DFT results

unsupported (100) nanosheet comprising 6 cationic layers of antipolar Pbca-Hf$_{0.5}$Zr$_{0.5}$O$_{2}$, indices defined for lattice constants 10.0, 5.2, 5.1 Å, hafnium and zirconium occupying alternate planes, double-sided adsorption with 1 NH$_{3}$ per side in a 27 Å² cell by r2SCAN+rVV10 (remark: not checked against measurements) → avg. bond length (cation layer no. 1 from the surface, top/bottom avg.) 2.114 Å, avg. bond length (cation layer no. 2 from the surface, top/bottom avg.) 2.138 Å, avg. bond length (cation layer no. 3 from the surface, top/bottom avg.) 2.143 Å